DFT results

| Crystal | Space group | System | Theory | Remark | Result |
|---|---|---|---|---|---|
| PdNiGe | P3m1, No. 156 | (11-20)-oriented surface, 6.1 Å film | PET-OMat-S (machine-learned potential) | - | surface energy γ 1.07 J m⁻² |
| BiSbS$_3$ | C2/m, No. 12 | two-dimensional (2D) nanosheet, 1 layer | PBEsol+D3 | - | hole effective mass (harmonic mean over directions) 0.573 m_0 |
| zinc-blende Si$_{0.5}$Ge$_{0.5}$ | - | (110)-oriented surface, 5.9 Å film, hydrogen-capped | HSE06 | - | ionisation energy 5.19 eV |
| boron nitride | - | $\mathrm{O_{N}}$ in a sheet, 1 in 16 | BLYP | doubtful: the moment doesn't fit the electron count, so bands are partly filled on this k-mesh | M$_{tot}$ per cell 0.569 μB; max. atomic spin moment m$_s$ 0.019 μB |